Computed values

Compound, Symmetry, System, Theory, Remark, Result
"hydroxylated wurtzite ZnO(10-10), with 3.0 terminal OH, 3.0 bridging OH and 3.0 H2O per nm²", -, "reaction O-H* + SiH2Cl2 → O-SiH2Cl* + HCl (first ligand exchange), 1.34 nm² cell", r2SCAN+rVV10, -, Si-O bond length of the newly formed bond in the product 1.61 Å
surface reaction SiH₃Cl(ads) → SiH₂Cl(ads) + H(ads) on Co/Si-terminated CoSi(100) initially covered with CH₂CHCH₂ at 3.4 per nm², -, 1.17 nm² surface supercell, rev-vdW-DF2, "not checked against measurements; the layer rearranges into a higher form than its reference, and a lower one may exist; it may split as it lands", "surface reaction energy ΔE, each adsorbate in its own cell -0.50 eV"
the reaction SiBr2CH3* → SiBrCH3* + Br* on Mo(110), -, -, harmonic transition-state theory on RPBE//rev-vdW-DF2, further bonds break past the saddle, log10 of the reverse reaction rate per site in s⁻¹ at unit coverages and 300 °C -5.9
uncovered (111) face of rhodium, -, "band of the symmetric Rh-O stretch of O bonded to three Rh (2 modes per cell) at the reacting site after the step O2 → O* + O* (O2 dissociates at its O-O bond), 1.0 nm² supercell", r2SCAN+rVV10, such values missed their lab check in r2SCAN+rVV10; the product may have lower forms, intensity-weighted harmonic frequency ΣI_iω_i/ΣI_i 539 cm⁻¹
bare β-Ga₂O₃(010) slab, -, "etch step PF3(g) → F (on 2 Ga) + PF2 (on 1 Ga and 1 O), with the surface's Ga-O parted (PF3 breaking its P-F bond), 1.37 nm² supercell", r2SCAN+rVV10, "not checked against measurements; the path starts from an adduct; the saddle covers only a later part of the step; the surface is metastable, as it has a lower form", activation energy from the adsorbed state 0.16 eV; transition-state energy relative to the separated reactants -1.14 eV
InP, -, "point defect Be_In, charge -1, Td symmetry, local vibrational mode: the 2nd highest of 2, 3-fold degenerate, in a phonon gap", PBEsol at r2SCAN's lattice, "its lab check passed, but had no case like this", harmonic wavenumber for a supercell of 64 lattice sites with single-k-point sampling 235 cm⁻¹
ZrSiO4, I41/amd, "vacancy of O next to a vacancy of O, charge +1, spin 1/2, about C2v symmetry, nucleus: Si with 4 O at 1.63 to 1.65 Å, 5.47 Å from the atom with the most spin, mean of 2 alike", r2SCAN on HSE06 geometries, the isotropic part lacks core polarization, isotropic part of the ²⁹Si hyperfine tensor -11.7 MHz; ²⁹Si anisotropic hyperfine parameter b (with A∥ = a + 2b) -0.49 MHz
uncovered (110) face of tantalum, -, "Si atom (in SiH; bonded to H, and to 4 Ta of the surface) of reacted SiH4 (split into SiH (on Ta) and 3 × H (on Ta)), coverage 0.81 × 10¹⁴ cm⁻²", r2SCAN ΔSCF on r2SCAN+rVV10 geometries, "its lab check passed, but had no case like this; other products may be lower", "Si 2p3/2 BE (vs. EF, one-point calibration to experiment) 98.22 eV"
gaseous Fe(O2CH)2, -, name: bis(formato)iron, CCSD(T)//ωB97X-D3(BJ), not checked against measurements, vertical ionisation energy (VIE) 9.28 eV; adiabatic ionisation potential (AIP) 8.72 eV; AEA (anion rearranges) 1.07 eV; vertical detachment energy (VDE) of the structurally rearranged anion 2.18 eV
Mg at the (10-13)[1-210] symmetric tilt grain boundary in hcp Ru, -, "most stable site, one solute atom per 0.67 nm²", r²SCAN, -, shortest Mg-Ru distance from the solute 2.76 Å; Bader charge of the Mg solute 1.60 e; Voronoi cell volume of the Mg solute 15.5 Å^3
polar orthorhombic (Pca21) ZrO2 with La on 6.25% of the cation sites and compensating vacancies on 1.56% of the O sites, -, "clamped to the polar phase's (001) plane at -2% biaxial strain, in its own lowest orientation, one quasi-random Zr30La2O63 cell", r2SCAN+rVV10, not checked against measurements, calculated VBM–CBM gap (counting any defect levels) 3.92 eV
non-crystalline In–Ga–Zn oxide with [In]:[Ga]:[Zn] = 2:3:1, -, "Ga atom (bonded to 4 O; 3.86 Å from the defect) at an O vacancy holding one H (charge -1; as H on metal; the missing O was bonded to 1 In and 2 Ga; nearest metals In at 1.8 Å, Ga at 1.8 Å, Ga at 2.4 Å, Zn at 2.8 Å and In at 2.9 Å)", r²SCAN, "such values missed their lab check; a learned potential made the glass; metals trap two of the electrons, and in HSE06 such forms are almost never as stable as charge +1", gallium-71 quadrupolar coupling C_Q 13.1 MHz; asymmetry ηQ of the quadrupole coupling tensor 0.40
"SrTiO₃/CaTiO₃ superlattice (perovskite structure, (110) orientation)", -, "1 and 3 cation planes in turn, stress-free, space group Pcc2, pseudocubic axes a ≤ b", PBEsol on r2SCAN+rVV10 geometries, not checked against measurements, ⟨Z*aa⟩ of Sr 2.49 e; average Sr Born charge Z* parallel to b 2.49 e; average dynamical effective charge of strontium in the c direction 2.58 e; ⟨Z*aa⟩ of Ca 2.49 e; average Ca Born charge Z* parallel to b 2.49 e; average dynamical effective charge of calcium in the c direction 2.56 e
Zn_Hf defect near the interface between amorphous HfO₂ and the amorphous InGaZnO₄ beneath it, -, "layer: amorphous HfO₂, distance from interface 2: 2.6 Å, bonded atoms: 6 O", HISS, one site in one model; a metastable level in HSE06; the same calculation in HSE06 missed its lab check, (-1/-2) charge transition level above the VBM of amorphous InGaZnO₄ 1.86 eV
non-crystalline In–Ga–Zn oxide with [In]:[Ga]:[Zn] = 1:3:6, -, "O atom (bonded to 3 Zn at 1.83 to 1.95 Å), quenched structure 8, no defects", HSE06 on r2SCAN geometries, such values missed their lab check; a learned potential made the glass, oxygen-17 quadrupolar coupling C_Q 5.36 MHz
"fully OH-capped 4H-SiC(0001) surface, one OH per topmost Si", -, "ordered monolayer of the aminosilane C16H37NSi (O-H* + R-SiMe2(NMe2) → O-SiMe2R* + HNMe2, R = dodecyl), coverage 2.44 molecules nm⁻², 1 per surface cell", r2SCAN+rVV10 on rev-vdW-DF2 geometries, not checked against measurements; on the hexagonally stacked one of this polytype's two terraces, grafting energy per molecule from the vapour onto the ungrafted surface (favourable when negative) -0.98 eV
a-InZnO (In:Zn = 2:1), -, "O atom (bonded to 2 In and 2 Zn; 3.30 Å from the defect) at an O vacancy holding one H (charge +1; as H on metal; the missing O was bonded to 3 In; nearest metals In at 2.1 Å, In at 2.2 Å, In at 2.5 Å, Zn at 3.1 Å and Zn at 3.1 Å)", r²SCAN, such values missed their lab check; a learned potential made the glass, oxygen-17 quadrupolar coupling C_Q -2.33 MHz; asymmetry ηQ of the quadrupole coupling tensor 0.46
InAlP2 (P-4m2) with Zn on 6.25% of the In sites (6.8×10²⁰ cm⁻³), -, "ordered alloy, periodic array of neutral dopants, at the undoped r2SCAN lattice, no spin-orbit coupling", HSE06 on r2SCAN geometries, this method missed its lab check, Drude effective mass for an equal density of holes in the rigid bands of the undoped host 0.637 m_e; unscreened plasmon energy of the undoped host at matched hole density in the rigid-band approximation (RBA) 1.21 eV
Cl interstitial in a stack of amorphous HfO₂ between two TiN(001) electrodes, -, "interface #1, 2.3 Å from the electrode's outermost atomic layer, 8.6×10¹³/cm²", GGA-PBEsol, one site in one model; the defect moves or rebonds away from this site, "Bader charge transfer from defect to electrode, in electrons gained by the electrode -0.40; charge state of the Cl atom by Bader charge partitioning -0.67 e"
AlN, -, "(V_Al + Y_Al) complex, charge -1, spin 1, about Cs symmetry, nucleus: Al with 4 N at 1.86 to 1.89 Å, 1.86 Å from the atom with the most spin, mean of 2 alike", HSE, -, e²qQ/h of ²⁷Al 3.38 MHz; asymmetry of the EFG tensor 0.74; integrated spin magnetization in the atom's Voronoi volume -0.004 electrons; s-projected spin magnetization within the atom's PAW sphere -0.003 electrons; spin-up minus spin-down p occupation in the atom's PAW sphere -0.005 electrons; integrated d spin density inside the atomic PAW sphere 0.003 electrons
non-crystalline In–Ga–Zn oxide with [In]:[Ga]:[Zn] = 1:4:1, -, "Ga atom (bonded to 5 O; 2.80 Å from the defect) at interstitial H (charge -1; as H on metal; nearest metals Ga at 1.7 Å, Zn at 1.8 Å, Ga at 2.8 Å, Ga at 3.0 Å and Ga at 3.1 Å)", r²SCAN, "not checked against measurements; a learned potential made the glass; usually not the lowest form at this charge; without the cell's charged background, about 0.2 eV higher per unit of positive charge; with the core hole its sign may differ", "Ga 1s binding energy shift in the initial-state approximation, relative to the Ga mean in the pristine film -0.06 eV; initial-state gallium 1s core-electron binding energy minus that of the same atom without the defect -0.02 eV"
amorphous In-Ga-Zn oxide (In:Ga:Zn = 3:2:1), -, O atom (of those within 4 Å) whose 1s level changes most at an O vacancy (charge +2), LAK on r2SCAN geometries, such values missed their lab check; a learned potential made the glass; some sites aren't minima in HSE06; some sites include a lasting rearrangement of the glass, "mean abs(C_Q) of ¹⁷O over 36 sites 3.69 MHz; unsigned ¹⁷O QCC (C_Q), min. over 36 sites 1.37 MHz; largest absolute ¹⁷O quadrupole coupling constant C_Q among 36 sites 6.18 MHz; standard deviation (1σ) of the magnitude of the ¹⁷O quadrupolar coupling constant C_Q over 36 sites 1.25 MHz; unsigned ¹⁷O QCC (C_Q), avg. of the 4 O(2 In, 1 Ga) sites 4.31 MHz; ⟨abs(C_Q)⟩ of ¹⁷O over 5 sites bonded to 2 In, 1 Ga and 1 Zn 2.90 MHz"
baddeleyite-type HfO₂, -, "(V_O + S_O) complex, charge +1, spin 1/2, on the O site with 3 Hf at a mean 2.08 Å and the O site with 3 Hf at a mean 2.08 Å, about C1 symmetry, nucleus: Hf with 6 O at 2.04 to 2.22 Å, with the most spin", HSE, "hardly checked against measurements for such a metal; the orbital term is left out, and may be large; the isotropic part lacks core polarization", Hf-177 isotropic HFCC 88.4 MHz; ¹⁷⁷Hf anisotropic hyperfine parameter b (A∥ = a + 2b) 11.0 MHz
a-GaZnO (Ga:Zn = 1:2), -, "Zn atom (neighbours O at 1.93 and 1.97 Å; H at 1.64 Å; nearest metal Zn at 2.78 Å; 1.58 Å from the defect) at an O vacancy holding one H (charge 0; as H on metal; the missing O was bonded to 4 Zn; nearest metals Zn at 1.5 Å, Zn at 1.6 Å, Zn at 1.8 Å, Zn at 2.4 Å and Zn at 3.5 Å)", LAK on r2SCAN geometries, a learned potential made the glass; this form is never the stable one in HSE06, s-projected atomic spin population (PAW sphere) -0.007 electrons; on-site p spin magnetisation within the PAW radius 0.029 electrons; d contribution to the atomic spin moment inside the PAW sphere 0.017 electrons
aqueous [Co(C₁₀H₁₂N₂O₈)(OH)]³⁻ ion, -, "distorted octahedral, quartet, ligand bound by 2 amine N and 3 carboxyl O; ligand, in any protonation state: ethylenediaminetetraacetate", ωB97M-V/SMD//B3LYP-D4 with no outer waters, -, "smallest Wiberg bond index for carboxy O atoms bound to Co 0.13; largest Wiberg bond index between Co and a carboxyl O of the ligand 0.16; minimum ligand amine N–Co bond order (Wiberg) 0.14; max Co–N(amine, ligand) WBI 0.15; bond order between cobalt and coordinated OH⁻ from Wiberg analysis 0.30"
RuSi, #221, "Mo diffusion via vacancies, substitutional on the Ru site, paired with V_Ru", RPBE on r2SCAN geometries, not checked against measurements; may not be converged with the cell's size, solute–vacancy binding energy (positive = attractive) -0.14 eV
wurtzite-type AlN with zinc substituted on 16.7% and hafnium on 16.7% of the cation sites, -, "ε = +3% (biaxial), (0001) film, Al₃₂Zn₈Hf₈N₄₈ SQS supercell, collective wurtzite-to-wurtzite inversion via the layered-hexagonal geometry", r2SCAN+rVV10, -, mean anion displacement relative to the cations 0.972 Å; average effective charge carried by an anion during switching -3.06 e
clean Si(111)-2×2 with adatoms, -, "reaction PH2C(CH3)3(g) → PHC(CH3)3* + H* (dissociative adsorption; PHC(CH3)3 goes to the Si rest atom and H to the Si adatom) at an adatom and the nearest rest atom (bare Si and bare Si), 1.54 nm² cell", RPBE//r2SCAN+rVV10, not checked against measurements, ΔE_rxn from the separated reactants to the product -1.09 eV
amorphous In-Ga-Zn oxide (In:Ga:Zn = 1:3:2), -, "Ga atom (bonded to 5 O; 2.91 Å from the defect) at interstitial H (charge -1; as a hydroxyl; nearest metals Zn at 2.7 Å, Ga at 2.7 Å, Ga at 2.9 Å, In at 2.9 Å and Ga at 3.2 Å)", LAK on r2SCAN geometries, "such values missed their lab check; a learned potential made the glass; metals trap two of the electrons, and in HSE06 such forms are almost never as stable as charge +1", gallium-71 quadrupolar coupling C_Q 9.1 MHz
gas-phase abstraction Rh(C2H4)2(acac) + F → Rh(CH3C(O)CHC(CH2)O)(C2H4)2 + HF, -, acac: acetylacetonate, transition-state theory with Eckart tunneling on r2SCAN-D4//ωB97X-D3(BJ), "not checked against measurements; in ωB97M-V at 300 °C it's limited by collisions, so only an upper bound; overstated, as the saddle lies below the reactants", log10 k_HPL at 100 °C (k in cm³/molecule/s) -9.3; log10 k_HPL at 200 °C (k in cm³/molecule/s) -9.2; log10 k_HPL at 300 °C (k in cm³/molecule/s) -9.2; log10 k_HPL at 400 °C (k in cm³/molecule/s) -9.2
(100) LiF, -, "ligand transfer F* + Si(CH3)3(OCH3) → OCH3* + SiF(CH3)3, which hands OCH3 to a top Li atom (originally bonded to 5 F), surface unit cell of 1.18 nm²", rev-vdW-DF2//r2SCAN+rVV10, r2SCAN+rVV10 missed its lab check on barriers; a lower path may exist; a surface atom is also pulled from its site, "activation energy from the adsorbed state 2.14 eV; transition-state energy relative to the separated reactants 1.70 eV; activation energy of the reverse reaction, measured from the adsorbed products 0.22 eV"
initially clean rutile GeO₂(110) with 2.8 O atoms per nm² each replaced by 2 Cl atoms, -, surface unit cell of 1.07 nm², RPBE//r2SCAN+rVV10, sensitive to the slab's thickness, "shift of the vacuum level from the unmodified surface, relative to the potential deep in the slab 0.10 eV"